At the HSE06//r²SCAN+rVV10 level, the rearranged, fluorinated (-111) surface of monoclinic ZrO2 with fluorine on it, after adsorbing 0.8 molecules of HF per square nanometer (cell area 1.33 nm²) (remark: a rebuilt layer, which a real surface needn't reach) shows a shift of the vacuum level from the unmodified surface (against the potential deep in the slab) of 0.05 eV.

According to RPBE//r²SCAN+rVV10, a rearranged form of bare β-Ga2O3(010), after replacing 7.3 O per nm² by S (cell area 1.37 nm²) (remark: a rebuilt layer, which a real surface needn't reach) has a shift of the vacuum level from the unmodified surface (against the potential deep in the slab) of -0.58 eV.

At the RPBE//r²SCAN+rVV10 level, Si(110) terminated with 1 ML H (one per top Si atom) and carrying an extra 9.6 H/nm² (cell area 1.25 nm²) (remark: a rebuilt layer, which a real surface needn't reach; r2SCAN+rVV10 missed its lab check on level shifts) shows a shift of the vacuum level from the unmodified surface (against the potential deep in the slab) of 0.07 eV.

At the r²SCAN+rVV10 level, pristine rutile TiO2(110) after substitution of 2 Cl for each of 1.7 O/nm² (cell area 1.15 nm²) (remark: a rebuilt layer, which a real surface needn't reach; sensitive to the slab's thickness) shows a shift of the vacuum level from the unmodified surface (against the potential deep in the slab) of 0.73 eV.

According to rev-vdW-DF2//r²SCAN+rVV10, hydroxylated bixbyite In2O3(111), with 3.4 bridging OH per nm², after replacing 0.6 OH per nm² by Br (cell area 1.78 nm²) has a shift of the vacuum level from the unmodified surface (against the potential deep in the slab) of 0.35 eV.

At the rev-vdW-DF2//r²SCAN+rVV10 level, an amorphous HfO2 surface with a starting OH density of 6.7 nm⁻², of which 3.3 nm⁻² has been replaced by fluorine (cell area 1.20 nm²) (remark: a rebuilt layer, which a real surface needn't reach; one patch of a glass that a learned potential made) shows a shift of the vacuum level from the unmodified surface (against the potential deep in the slab) of 1.12 eV.

At the RPBE//r²SCAN+rVV10 level, β-Si3N4(0001) with 6.0 NH2 and 6.0 NH per nm², after replacing 2.0 NH2 per nm² by Cl (1.50 nm² cell) shows a shift of the vacuum level from the unmodified surface (against the potential deep in the slab) of 0.81 eV.

At the rev-vdW-DF2//r²SCAN+rVV10 level, AlN(10-10), initially unterminated, after 3.2 N/nm² were exchanged for 3 F each (cell area 0.93 nm²) shows a shift of the vacuum level from the unmodified surface (against the potential deep in the slab) of 3.38 eV.